{"formula": "cubic Y2O3", "sg": "Ia-3", "case": "N on O's site next to Si on Y's site, charge +2, on the Y site with 6 O at 2.25 to 2.33 Å", "xc": "r2SCAN meta-GGA", "remark": "such values missed their lab check, which had only other elements", "ΔEB(Y 3d) w.r.t. perfect bulk (initial-state approx., 1 atom, 2.8 Å from defect center) [eV]": 0.47, "ΔEB(Y 3d) w.r.t. perfect bulk (initial-state approx., 1 atom, 3.0 Å from defect center) [eV]": 0.67, "ΔEB(Y 3d) w.r.t. perfect bulk (initial-state approx., 1 atom, 3.2 Å from defect center) [eV]": 0.83, "ΔEB(Y 3d) w.r.t. perfect bulk (initial-state approx., 1 atom, 3.7 Å from defect center) [eV]": 0.68, "ΔEB(Y 3d) w.r.t. perfect bulk (initial-state approx., 1 atom, 3.8 Å from defect center) [eV]": 1.03, "ΔEB(Y 3d) w.r.t. perfect bulk (initial-state approx., 1 atom, 3.9 Å from defect center) [eV]": 0.71}